First-principles data

β-Si3N4, O_N center (site 1 of 2), substituted fraction x = 1/16
functional: DFT-PBEsol
calculated widest gap near the Fermi level: 4.081 eV
calculated gap between filled and empty levels: 0.000 eV
experiment: undoped Si3N4 (amorphous): band gap 5.0 eV (approximate value)

wurtzite BP, (10-10) surface, t_film = 16.6 Å
functional: SevenNet-0+D3(BJ) (machine-learned potential)
surface energy: 1.57 J/m2

ordered ZnS0.5Te0.5 (space group P3m1), (11-20) surface, t_film = 6.1 Å
functional: PET-OMat-S (machine-learned potential)
surface energy: 0.18 J/m2

SmSI-type HfNCl, V_Hf⁰ center, simulation box of 24 atoms
functional: PBE+D3(BJ)
calculated widest gap near the Fermi level: 2.145 eV
calculated gap between filled and empty levels: 0.261 eV
experiment: undoped HfNCl (β, R-3m): band gap 3.5 eV (indirect, approximate)